Task: estimate the DFT-PBEsol result for B4 Mo1 V1 (space group P6/mmm, No. 191).
Answer: density of states N(E) averaged over approximately EF ± 0.2 eV 0.405 states/eV per atom, Voigt–Reuss–Hill shear modulus 204.9 GPa, E_VRH 504.3 GPa, elastic modulus C11 653.6 GPa, elastic modulus C12 142.7 GPa and elastic modulus C13 193.4 GPa

Q: What does DFT-PBEsol give for Al2 As5 Ga2 In1 (space group Cm, No. 8) (remark: without LO-TO splitting)?
A: The ω_max(Γ) is 355 cm^-1.

Q: What does PBEsol+D3(BJ) give for CaAl2S4 (calcium thioaluminate) (space group P-42m, No. 111)?
A: The elastic modulus C11 is 57.66 GPa, the elastic modulus C12 is 59.05 GPa, the elastic modulus C13 is 30.66 GPa, the elastic modulus C33 is 69.24 GPa and the elastic modulus C44 is -14.13 GPa.

Task: estimate the DFT (LDA) result for SrGa2 (space group I41/amd).
Answer: enthalpy of formation -0.50 eV/atom

Task: estimate the PET-OMat-S (machine-learned potential) result for CaLa2InN (space group P4/mmm).
Answer: average volume per atom 26.3 Å³ per atom

Task: estimate the r2SCAN0+SOC result for Br3 Cd1 Cl3 Rb1 Sb1 (space group P1, No. 1).
Answer: computed Eg (direct) 4.550 eV

Task: estimate the r2SCAN+rVV10 result for As1 Ni5 Te2 (space group I4/mmm, No. 139) (remark: without LO-TO splitting).
Answer: ω_max(Γ) 288 cm^-1

Q: What does DFT-r2SCAN give for Al4 As2 P1 Sb1 (space group R3m, No. 160) ([0001] axis strained uniaxially by +1%)?
A: The average volume per atom is 23.9 Å³ per atom.